Simulation summary

Q: What does DFT-HSE06 give for Cu2WTe4 (#121)?
A: The calculated minimum direct band gap is 1.38 eV and the calculated SOC-corrected band gap is 1.04 eV.

Task: estimate the r²SCAN+rVV10 result for Hg3Se2S (Cc).
Answer: atomic volume 27.8 Å3/atom